LAK on r2SCAN geometries gives molybdenum-doped P6₃mc ZnO with 1.39% substitution on the zinc sublattice (5.9×10²⁰ dopant atoms/cm³) (periodic dopant array, charge state q = 0, cell fixed to the undoped r2SCAN lattice, local symmetry 3m, no SOC) (remark: the same calculation in HSE06 missed its lab check; the Fermi level is uncertain) an EF − E_VBM of 2.618 eV and an upward shift of the absorption onset energy of 1.291 eV.
TASK on r2SCAN geometries gives P4̅m2 InAlP₂ with Te at 6.8×10²⁰ cm⁻³ on 3.12% of P sites (ordered alloy phase, periodic dopants in the neutral charge state, undoped r2SCAN lattice vectors, spin-orbit effects omitted) (remark: the same calculation in HSE06 missed its lab check; the sampled k-points may miss some valleys) an EF − E_VBM of 2.686 eV, an optical m* for n-type carriers of 0.450 mₑ and an unscreened Drude plasma energy of 1.44 eV.